Simulation summary

With ωB97X-D3(BJ), we obtain for gaseous InH2(iPr) (name: dihydrido(isopropyl)indium) a central atom–ligand distance d(In–H) of 1.732 Å, a central atom–ligand distance d(In–C) of 2.159 Å, a smallest ∠(C–In–H) of 120 °, a largest ∠C–In–H of 121 ° and an angle subtended at In by two H atoms of 119 °.
Calculations on gaseous InH3(PMe3) (name: trihydrido(trimethylphosphine)indium) with ωB97X-D3(BJ) yield a central atom–ligand distance d(In–H) of 1.739 Å, an In–P interatomic distance of 2.613 Å, an angle subtended at In by two H atoms of 118 ° and an angle subtended at In by H and P of 99 °.
Calculations on gaseous InH(NH2) (name: amidohydridoindium) with ωB97X-D3(BJ) yield a central atom–ligand distance d(In–H) of 1.751 Å, an In–N interatomic distance of 2.025 Å and an angle subtended at In by H and N of 117 °.
With ωB97X-D3(BJ), we obtain for gaseous InH2(iPr)⁻ (doublet, anion of: dihydrido(isopropyl)indium) a central atom–ligand distance d(In–H) of 1.795 Å, a central atom–ligand distance d(In–C) of 2.233 Å, an angle subtended at In by C and H of 109 ° and an angle subtended at In by two H atoms of 111 °.
With ωB97X-D3(BJ), we obtain for the metathesis reaction InF$_3$ + AlH$_3$ → InHF$_2$ + AlH$_2$F in the gas phase a newly formed In–H bond distance in product 1 of 1.68 Å, a first-product Mayer bond order for the newly created In–H bond of 0.96, a q$_{Hirshfeld}$(In) in product 1 of 0.80 e, an Al–F internuclear separation for the new bond in the second-listed product of 1.66 Å, a Mayer bond order of the new Al-F bond in the second product of 1.08 and a Hirshfeld charge on Al in the second product of 0.61 e.
With ωB97X-D3(BJ), we obtain for gaseous InHMeCl (name: chlorohydrido(methyl)indium) a central atom–ligand distance d(In–H) of 1.703 Å, an In–C interatomic distance of 2.124 Å, an In–Cl interatomic distance of 2.347 Å, an angle subtended at In by C and Cl of 111 °, an angle subtended at In by C and H of 136 ° and an angle subtended at In by Cl and H of 112 °.
With ωB97X-D3(BJ), we obtain for gaseous InHBr2⁻ (doublet, anion of: dibromohydridoindium) an In–H interatomic distance of 1.774 Å, a central atom–ligand distance d(In–Br) of 2.599 Å, an angle subtended at In by two Br atoms of 105 ° and an angle subtended at In by Br and H of 107 °.
With ωB97X-D3(BJ), we obtain for gaseous InH(NMe2)⁺ (singlet, cation of: (dimethylamido)hydridoindium) a central atom–ligand distance d(In–H) of 1.641 Å, an In–N interatomic distance of 1.918 Å and an angle subtended at In by H and N of 180 °.
With ωB97X-D3(BJ), we obtain for gaseous InHBr2 (name: dibromohydridoindium) an In–H interatomic distance of 1.692 Å, a central atom–ligand distance d(In–Br) of 2.435 Å, an angle subtended at In by two Br atoms of 113 ° and an angle subtended at In by Br and H of 124 °.
Calculations on gaseous InH(OMe)⁻ (singlet, anion of: hydrido(methoxo)indium) with ωB97X-D3(BJ) yield a central atom–ligand distance d(In–H) of 1.909 Å, an In–O interatomic distance of 2.115 Å and an angle subtended at In by H and O of 93 °.
Calculations on gaseous InH3(NH3) with PBE0-D3(BJ) yield an In-H bond distance, center to ligand of 1.737 Å, an In-N bond distance, center to ligand of 2.393 Å, an IAO atomic charge at the In center of 0.41 e and an atoms-in-molecules (AIM) charge of the central In atom of 1.12 e.
With ωB97X-D3(BJ), we obtain for gaseous InH(OH)2 (name: hydridodihydroxoindium) a central atom–ligand distance d(In–H) of 1.688 Å, a shortest center-to-ligand In-O distance of 1.973 Å, a maximum In–O distance (central atom to ligand) of 1.984 Å, a smallest ∠(H–In–O) of 125 °, a largest ∠H–In–O of 128 ° and an angle subtended at In by two O atoms of 107 °.
Calculations on gaseous InH2(NEt2)⁺ (doublet, cation of: (diethylamido)dihydridoindium) with ωB97X-D3(BJ) yield a central atom–ligand distance d(In–H) of 1.683 Å, an In–N interatomic distance of 2.222 Å, an angle subtended at In by two H atoms of 148 ° and an angle subtended at In by H and N of 106 °.
With ωB97X-D3(BJ), we obtain for gaseous InH2(OSiMe3)⁻ (doublet, anion of: dihydrido(trimethylsiloxo)indium) a central atom–ligand distance d(In–H) of 1.784 Å, an In–O interatomic distance of 2.109 Å, an angle subtended at In by two H atoms of 114 ° and an angle subtended at In by H and O of 104 °.
With ωB97X-D3(BJ), we obtain for gaseous InH2I⁺ (doublet, cation of: dihydridoiodoindium) a central atom–ligand distance d(In–H) of 1.669 Å, an In–I interatomic distance of 2.882 Å, an angle subtended at In by two H atoms of 159 ° and an angle subtended at In by H and I of 100 °.
With ωB97X-D3(BJ), we obtain for gaseous InH3(py) (name: trihydrido(pyridine)indium) a central atom–ligand distance d(In–H) of 1.736 Å, an In–N interatomic distance of 2.344 Å, a minimum H-In-H angle of 118 °, a largest H–In–H bond angle of 119 °, a smallest ∠(H–In–N) of 95 ° and a largest ∠H–In–N of 98 °.